According to r2SCAN + T-matrix and Boltzmann transport, Ba on the In site in c-In2O3 (-1 charge state on the S6 indium site, excluding phonon scattering by free carriers) (remark: this method missed its lab check on dopants that give free carriers; the defect's scattering is probably a little low) has a n_defect for a 10% reduction in κ_L at 300 K of 2.5e+19 cm^-3 and a n_defect for a 50% reduction in κ_L at 300 K of 5.1e+20 cm^-3.
According to r2SCAN + T-matrix and Boltzmann transport, a Zn interstitial in 4H-SiC (4H phase, neutral defect, orientational average) (remark: this method missed its lab check) has a n_defect for a 10% reduction in κ_L at 300 K of 2.5e+18 cm^-3 and a n_defect for a 50% reduction in κ_L at 300 K of 4.2e+19 cm^-3.
According to HSE06 (partly with r2SCAN force constants) + T-matrix and Boltzmann transport, As on the O site in corundum-type Ga2O3 (As shifted off its lattice site (interstitial-like, adjacent vacancy), net defect charge +5, no phonon scattering by carriers, direction-averaged) (remark: the same calculation in r2SCAN missed its lab check on dopants that give free carriers; the defect's scattering is probably a little low; rough, as a distortion around the defect is nearly unstable) has a n_defect for a 10% reduction in κ_L at 300 K of 8.3e+18 cm^-3 and a n_defect for a 50% reduction in κ_L at 300 K of 1.2e+20 cm^-3.
At the PBEsol (partly with r2SCAN force constants) + T-matrix and Boltzmann transport level, an Al interstitial in c-BN (+1 charge state, excluding phonon scattering by free carriers) (remark: the same calculation in r2SCAN missed its lab check on dopants that give free carriers; the defect's scattering is probably a little low; from a small supercell, whose images affect the defect strongly) shows a n_defect for a 10% reduction in κ_L at 300 K of 1.4e+18 cm^-3 and a n_defect for a 50% reduction in κ_L at 300 K of 2.2e+19 cm^-3.
At the PBEsol (partly with r2SCAN force constants) + T-matrix and Boltzmann transport level, Se on the N site in β-Si3N4 (isotropic average, defects of charge -1 at the N(2c) site on the C_3 axis, excluding scattering by free carriers) (remark: the same calculation in r2SCAN missed its lab check on dopants that give free carriers; the defect's scattering is probably a little low; may not be converged in the phonon mesh; this method makes the pure crystal's conductivity far too high; a defect's relative effect may be much too large) shows a n_defect for a 10% reduction in κ_L at 300 K of 3.3e+18 cm^-3 and a n_defect for a 50% reduction in κ_L at 300 K of 4.9e+19 cm^-3.